{"formula": "rutile SnO2", "sg": "P42/mnm, #136", "case": "As at the O position (As_O), charge state +3, As relaxed off-center, resembling an interstitial–vacancy pair", "xc": "DFT (PBEsol)", "smallest eigenvalue of the on-site force-constant matrix of As [eV/Å²]": 16.1, "on-site force constant of As along the intermediate principal axis [eV/Å²]": 18.9, "on-site force constant of As along the stiffest direction [eV/Å²]": 19.5}
{"formula": "Te1 Zn1", "sg": "F-43m, #216", "case": "As at the Zn position (As_Zn), q = +1", "xc": "DFT (r2SCAN)", "As self-force constant (same in all directions) [eV/Å²]": 6.3}